First-principles data

half-Heusler LiInSn [F-43m] | r2SCAN+rVV10 | net magnetization 0.00 μ_B/atom
Co3Ni3Cu [P2/m] | r²SCAN (remark: the magnetic order is undecided) | net magnetization 1.11 μ_B/atom
Cs3Sb3O8 [P-3m1] | r²SCAN | net magnetization 0.00 μ_B/atom
PbFe2O4 [I-4] | HSE06 | net magnetization 0.00 μ_B/atom
LuAg3Br6 [P321] | r2SCAN+rVV10 | net magnetization 0.00 μ_B/atom
Sc2Mn3Co [Cmcm] | r²SCAN | net magnetization 0.41 μ_B/atom
YAlMoN4 [I222] | r²SCAN | net magnetization 0.00 μ_B/atom
Mg3TiO4 [P-3m1] | r2SCAN+U (remark: the magnetic order is undecided) | net magnetization 0.08 μ_B/atom